DFT results

According to AFQMC on cohesion (with the RPA's size correction), bismuth scandium oxide (R3c) has a cohesive energy by AFQMC of 5.521 eV per atom and a share of the cohesive energy that comes from correlation of 44 %.
At the r2SCAN meta-GGA level, Sr2BiIrO6 (C2/m) shows an energy of formation of -1.89 eV per atom.